Calculated properties

| crystal | symmetry | functional | result | measured |
|---|---|---|---|---|
| Ba₂FeO₃Br | No. 129 | r2SCAN+U+rVV10 | mass per unit volume 5.85 g cm⁻³; energy relative to the most stable decomposition products -5 meV atom⁻¹ | - |
| CrB-type SrSi | No. 63 | DFT-r2SCAN | mass per unit volume 3.47 g cm⁻³; energy relative to the most stable decomposition products -50 meV atom⁻¹; E_coh 3.78 eV per atom; D(EF) 0.28 per eV per atom | density = 3.47 g/cm³ (CrB type (CaSi isotype), single crystal, X-ray density) |
| Hf5Si3 | P63/mcm | DFT-r2SCAN | mass per unit volume 11.08 g cm⁻³; energy relative to the most stable decomposition products 37 meV atom⁻¹; E_coh 6.56 eV per atom; D(EF) 0.36 per eV per atom | density = 10.83 g/cm³ (Mn5Si3 type) |
| rock-salt ScBi | Fm-3m | DFT-r2SCAN | mass per unit volume 7.77 g cm⁻³; energy relative to the most stable decomposition products 10 meV atom⁻¹; E_coh 4.00 eV per atom; D(EF) 0.15 per eV per atom | - |
| NbP | No. 109 | DFT-r2SCAN | mass per unit volume 6.44 g cm⁻³; E_coh 6.02 eV per atom; D(EF) 0.054 per eV per atom | density = 6.54 g/cm³ (tetragonal, theoretical density) |
| InSn2Sb | I-42d | MS2 | mass per unit volume 5.43 g cm⁻³; D(EF) 0.07 per eV per atom | - |
| TaNi | No. 166 | DFT-r2SCAN | mass per unit volume 14.26 g cm⁻³; energy relative to the most stable decomposition products 28 meV atom⁻¹; E_coh 6.56 eV per atom; D(EF) 0.80 per eV per atom | - |
| ZnTa₂O₆ | No. 44 | DFT-r2SCAN | mass per unit volume 8.01 g cm⁻³; energy relative to the most stable decomposition products 47 meV atom⁻¹; E_coh 6.57 eV per atom | - |